Experiment gives GeS (Pnma) a refractive index of 3.5 (single crystal, 298 K, zero-frequency limit, electronic part only). At the r2SCAN+rVV10 with independent particles and HSE06's gap, at long wavelengths level, GeS [No. 36] shows a zero-frequency birefringence at the independent-particle level of 0.802 and an independent-particle refractive index in the long-wavelength limit of 4.34.
According to r2SCAN with independent particles and HSE06's gap, at long wavelengths, Zn2Mo3O8 [P63mc] has a zero-frequency birefringence at the independent-particle level of 0.495 and an independent-particle refractive index in the long-wavelength limit of 2.59.
According to r2SCAN with independent particles and HSE06's gap, at long wavelengths, TaHf2O2N3 [No. 63] has a zero-frequency birefringence at the independent-particle level of 0.358 and an independent-particle refractive index in the long-wavelength limit of 2.43.
According to r2SCAN+rVV10 with independent particles and HSE06's gap, at long wavelengths, Hg3As2O2F8 [No. 2] has a zero-frequency birefringence at the independent-particle level of 3.028 and an independent-particle refractive index in the long-wavelength limit of 3.15.
According to r2SCAN with independent particles and G0W0's gap, at long wavelengths, SnGaBaH [No. 164] has a zero-frequency birefringence at the independent-particle level of 0.635 and an independent-particle refractive index in the long-wavelength limit of 4.02.
According to r2SCAN+rVV10 with independent particles and HSE06's gap, at long wavelengths, WOBr4 [I4] has a zero-frequency birefringence at the independent-particle level of 0.498 and an independent-particle refractive index in the long-wavelength limit of 2.65.
At the r2SCAN with independent particles and HSE06's gap, at long wavelengths level, CsNbMoO6 [Ima2] shows a zero-frequency birefringence at the independent-particle level of 0.149 and an independent-particle refractive index in the long-wavelength limit of 2.14.
At the r2SCAN with independent particles and HSE06's gap, at long wavelengths level, Hg7Sb2OF14 [No. 1] shows a zero-frequency birefringence at the independent-particle level of 0.349 and an independent-particle refractive index in the long-wavelength limit of 1.89.
As measured, SbSI (phase not stated) has a refractive index of 3.2 (single crystal, middle principal value, typical value). According to r2SCAN+rVV10 with independent particles and r2SCAN+rVV10's gap, at long wavelengths, SbSI [C2/m] has a zero-frequency birefringence at the independent-particle level of 0.797 and an independent-particle refractive index in the long-wavelength limit of 3.20.
At the r2SCAN+rVV10 with independent particles and r2SCAN+rVV10's gap, at long wavelengths level, demicheleite-(I) (BiSI) [No. 62] shows a zero-frequency birefringence at the independent-particle level of 0.417 and an independent-particle refractive index in the long-wavelength limit of 3.13.
At the r2SCAN with independent particles and r2SCAN's gap, at long wavelengths level, RbGeSiH [Pmn21] shows a zero-frequency birefringence at the independent-particle level of 0.484 and an independent-particle refractive index in the long-wavelength limit of 2.82.
At the r2SCAN with independent particles and HSE06's gap, at long wavelengths level, Sb4O5 [No. 44] shows a zero-frequency birefringence at the independent-particle level of 0.003 and an independent-particle refractive index in the long-wavelength limit of 2.16.